reaction Ir(EtCp)(chd)(g) + 9/2 CH3CH2OH(g) → Ir(s) + 9/2 CH3CHO(g) + 13/2 C2H4(g), chd: 1,3-cyclohexadiene
functional: RPBE//rev-vdW-DF2
remark: this method missed its lab check, putting depositions too far uphill
electronic reaction energy ΔEr: 3.38 eV
free energy change of the reaction at 200 °C, 1 bar of each gas: -2.04 eV
free energy change of the reaction at 300 °C, 1 bar of each gas: -3.01 eV
free energy change of the reaction at 400 °C, 1 bar of each gas: -3.97 eV

the reaction NiCl2(g) + 15/4 SiH3Cl(g) → NiSi2(s) + 1/2 SiCl4(g) + 5/4 SiHCl3(g) + 5 H2(g)
functional: optB88-vdW//rev-vdW-DF2
remark: this method missed its lab check, putting depositions too far uphill
electronic reaction energy ΔEr: -4.19 eV
free energy change of the reaction at 200 °C, 1 bar of each gas: -4.81 eV
free energy change of the reaction at 300 °C, 1 bar of each gas: -4.91 eV
free energy change of the reaction at 400 °C, 1 bar of each gas: -5.02 eV

reaction Ru(cymene)(chd)(g) + 16 HCOOH(g) → Ru(s) + 32 CO(g) + 27 H2(g), chd: 1,3-cyclohexadiene, cymene: p-cymene
functional: optB88-vdW//rev-vdW-DF2
remark: this method missed its lab check, putting depositions too far uphill
electronic reaction energy ΔEr: 37.89 eV
free energy change of the reaction at 200 °C, 1 bar of each gas: 2.91 eV
free energy change of the reaction at 300 °C, 1 bar of each gas: -2.91 eV
free energy change of the reaction at 400 °C, 1 bar of each gas: -8.77 eV

reaction MoI4(g) + SiH4(g) → Mo(s) + SiI4(g) + 2 H2(g)
functional: optB88-vdW//rev-vdW-DF2
remark: this method missed its lab check, putting depositions too far uphill
electronic reaction energy ΔEr: -1.47 eV
free energy change of the reaction at 200 °C, 1 bar of each gas: -1.84 eV
free energy change of the reaction at 300 °C, 1 bar of each gas: -1.91 eV
free energy change of the reaction at 400 °C, 1 bar of each gas: -1.98 eV

reaction Rh(C2H4)2(acac)(g) + 3 H2O(g) → Rh(s) + 2 C2H4(g) + 5 CO(g) + 13/2 H2(g), acac: acetylacetonate
functional: r2SCAN+rVV10//rev-vdW-DF2
remark: this method missed its lab check, putting depositions too far uphill
electronic reaction energy ΔEr: 9.44 eV
free energy change of the reaction at 200 °C, 1 bar of each gas: 1.52 eV
free energy change of the reaction at 300 °C, 1 bar of each gas: 0.21 eV
free energy change of the reaction at 400 °C, 1 bar of each gas: -1.10 eV

the reaction Mo((CH3)3CN)2(N(CH3)2)2(g) + 4 SiH2I2(g) → MoSi2(s) + 2 CH3C(CH2)CH3(g) + 2 SiI4(g) + 2 CH3NCH2(g) + 6 H2(g) + N2(g)
functional: r2SCAN+rVV10//rev-vdW-DF2
remark: this method missed its lab check, putting depositions too far uphill
electronic reaction energy ΔEr: 2.64 eV
free energy change of the reaction at 200 °C, 1 bar of each gas: -3.02 eV
free energy change of the reaction at 300 °C, 1 bar of each gas: -4.02 eV
free energy change of the reaction at 400 °C, 1 bar of each gas: -5.03 eV